## single Cu adatom on 1 ML pseudomorphic Cu/Ru(0001)
transition-state theory on r2SCAN+rVV10 results
remark: not checked against measurements; the added element's arrangement is assumed; only a scale, as the barrier is under 3 kT
jump rate per path along the easiest diffusion direction at 100 °C: 1.6e+11 s⁻¹
jump rate per path along the easiest diffusion direction at 250 °C: 3.4e+11 s⁻¹
jump rate per path along the easiest diffusion direction at 400 °C: 5.1e+11 s⁻¹

## single Ir adatom on a pseudomorphic Ru bilayer on Ir(111)
transition-state theory on r2SCAN+rVV10 results
remark: not checked against measurements; the added element's arrangement is assumed
jump rate per path along the easiest diffusion direction at 25 °C: 23 s⁻¹
jump rate per path along the easiest diffusion direction at 100 °C: 3900 s⁻¹
jump rate per path along the easiest diffusion direction at 250 °C: 1.3e+06 s⁻¹
jump rate per path along the easiest diffusion direction at 400 °C: 3.4e+07 s⁻¹

## single copper adatom on the fluorine-terminated (111) surface of silicon (one fluorine atom per top-layer atom)
transition-state theory on r2SCAN+rVV10 results
remark: this method missed its lab check on barriers; the adatom is metastable, as it's lower once it enters or rearranges the surface; may depend on the cell and k-mesh; an idealized termination; only a scale, as the barrier is under 3 kT
jump rate per path along the easiest diffusion direction at 25 °C: 7.8e+11 s⁻¹
jump rate per path along the easiest diffusion direction at 100 °C: 9.4e+11 s⁻¹
jump rate per path along the easiest diffusion direction at 250 °C: 1.2e+12 s⁻¹
jump rate per path along the easiest diffusion direction at 400 °C: 1.3e+12 s⁻¹

## single Ru adatom on 1 ML pseudomorphic Ru/Rh(111)
transition-state theory on PBEsol results
remark: not checked against measurements; functionals disagree on its spin; the added element's arrangement is assumed
jump rate per path along the easiest diffusion direction at 25 °C: 12000 s⁻¹
jump rate per path along the easiest diffusion direction at 100 °C: 570000 s⁻¹
jump rate per path along the easiest diffusion direction at 250 °C: 4.9e+07 s⁻¹
jump rate per path along the easiest diffusion direction at 400 °C: 5.8e+08 s⁻¹

## single Cu adatom on the Cu(111) surface
transition-state theory on RPBE with r2SCAN+rVV10's prefactor results
remark: the same calculation in r2SCAN+rVV10 missed its lab check on barriers; only a scale, as the barrier is under 3 kT
jump rate per path along the easiest diffusion direction at 25 °C: 2.6e+11 s⁻¹
jump rate per path along the easiest diffusion direction at 100 °C: 4e+11 s⁻¹
jump rate per path along the easiest diffusion direction at 250 °C: 6.3e+11 s⁻¹
jump rate per path along the easiest diffusion direction at 400 °C: 8.1e+11 s⁻¹

## single Ru adatom on the Mo(110) surface whose outermost layer is one-quarter In
transition-state theory on PBEsol with r2SCAN+rVV10's prefactor results
remark: not checked against measurements; the added element's arrangement is assumed
jump rate per path along the easiest diffusion direction at 25 °C: 5.1e-15 s⁻¹
jump rate per path along the easiest diffusion direction at 100 °C: 1.1e-09 s⁻¹
jump rate per path along the easiest diffusion direction at 250 °C: 0.0013 s⁻¹
jump rate per path along the easiest diffusion direction at 400 °C: 3.0 s⁻¹

## a single Fe adatom on monolayer MoS2
transition-state theory on HSE06//r2SCAN+rVV10 with r2SCAN+rVV10's prefactor results
remark: the same calculation in r2SCAN+rVV10 missed its lab check on barriers
jump rate per path along the easiest diffusion direction at 25 °C: 9200 s⁻¹
jump rate per path along the easiest diffusion direction at 100 °C: 550000 s⁻¹
jump rate per path along the easiest diffusion direction at 250 °C: 5.9e+07 s⁻¹
jump rate per path along the easiest diffusion direction at 400 °C: 7.9e+08 s⁻¹

## lone silver adatom on monolayer WSe2
transition-state theory on HSE06//r2SCAN+rVV10 with r2SCAN+rVV10's prefactor results
remark: the same calculation in r2SCAN+rVV10 missed its lab check on barriers; only a scale, as the barrier is under 3 kT
jump rate per path along the easiest diffusion direction at 25 °C: 1.8e+11 s⁻¹
jump rate per path along the easiest diffusion direction at 100 °C: 2.4e+11 s⁻¹
jump rate per path along the easiest diffusion direction at 250 °C: 3.5e+11 s⁻¹
jump rate per path along the easiest diffusion direction at 400 °C: 4.3e+11 s⁻¹

## isolated Cu adatom on W(110) under 1.5% biaxial tensile strain
transition-state theory on PBEsol with r2SCAN+rVV10's prefactor results
remark: not checked against measurements
jump rate per path along the easiest diffusion direction at 25 °C: 1.4e+06 s⁻¹
jump rate per path along the easiest diffusion direction at 100 °C: 2.1e+07 s⁻¹
jump rate per path along the easiest diffusion direction at 250 °C: 4.3e+08 s⁻¹
jump rate per path along the easiest diffusion direction at 400 °C: 2.3e+09 s⁻¹

## lone Pt ad-atom on Pd(111)
transition-state theory on PBEsol results
remark: the same calculation in r2SCAN+rVV10 missed its lab check on barriers
jump rate per path along the easiest diffusion direction at 25 °C: 2e+09 s⁻¹
jump rate per path along the easiest diffusion direction at 100 °C: 8e+09 s⁻¹
jump rate per path along the easiest diffusion direction at 250 °C: 3.8e+10 s⁻¹
jump rate per path along the easiest diffusion direction at 400 °C: 9e+10 s⁻¹

## lone V ad-atom on Co(0001)
transition-state theory on r2SCAN+rVV10 with RPBE's prefactor results
remark: this method missed its lab check on barriers; functionals disagree on its spin; only a scale, as the barrier is under 3 kT
jump rate per path along the easiest diffusion direction at 250 °C: 2.6e+11 s⁻¹
jump rate per path along the easiest diffusion direction at 400 °C: 4.6e+11 s⁻¹

## lone Ru ad-atom on Ti(0001)
transition-state theory on RPBE with PBEsol's prefactor results
remark: the same calculation in r2SCAN+rVV10 missed its lab check on barriers
jump rate per path along the easiest diffusion direction at 25 °C: 8.6e+07 s⁻¹
jump rate per path along the easiest diffusion direction at 100 °C: 6.7e+08 s⁻¹
jump rate per path along the easiest diffusion direction at 250 °C: 7e+09 s⁻¹
jump rate per path along the easiest diffusion direction at 400 °C: 2.6e+10 s⁻¹

## single niobium adatom on the clean tantalum-terminated (0001) surface of θ-TaN
transition-state theory on r2SCAN+rVV10 with rev-vdW-DF2's prefactor results
remark: this method missed its lab check on barriers; the program warned about an electronic state; the slab's magnetism may be an artefact
jump rate per path along the easiest diffusion direction at 25 °C: 2.6e+09 s⁻¹
jump rate per path along the easiest diffusion direction at 100 °C: 9.6e+09 s⁻¹
jump rate per path along the easiest diffusion direction at 250 °C: 4.2e+10 s⁻¹

## individual Pd atom on an uncovered GaN(10-10) substrate
transition-state theory on HSE06//r2SCAN+rVV10 with r2SCAN+rVV10's prefactor results
remark: the same calculation in r2SCAN+rVV10 missed its lab check on barriers
jump rate per path along the easiest diffusion direction at 25 °C: 4200 s⁻¹
jump rate per path along the easiest diffusion direction at 100 °C: 230000 s⁻¹
jump rate per path along the easiest diffusion direction at 250 °C: 2.3e+07 s⁻¹
jump rate per path along the easiest diffusion direction at 400 °C: 2.9e+08 s⁻¹

## single Ru adatom on monolayer h-BN
transition-state theory on HSE06//r2SCAN+rVV10 with r2SCAN+rVV10's prefactor results
remark: the same calculation in r2SCAN+rVV10 missed its lab check on barriers
jump rate per path along the easiest diffusion direction at 25 °C: 2.5e+07 s⁻¹
jump rate per path along the easiest diffusion direction at 100 °C: 2.6e+08 s⁻¹
jump rate per path along the easiest diffusion direction at 250 °C: 3.9e+09 s⁻¹
jump rate per path along the easiest diffusion direction at 400 °C: 1.7e+10 s⁻¹

## a single Ru adatom on one layer of pseudomorphic W on Ta(110)
transition-state theory on PBEsol with r2SCAN+rVV10's prefactor results
remark: not checked against measurements; the added element's arrangement is assumed
jump rate per path along the easiest diffusion direction at 25 °C: 0.0041 s⁻¹
jump rate per path along the easiest diffusion direction at 100 °C: 3.2 s⁻¹
jump rate per path along the easiest diffusion direction at 250 °C: 6400 s⁻¹
jump rate per path along the easiest diffusion direction at 400 °C: 430000 s⁻¹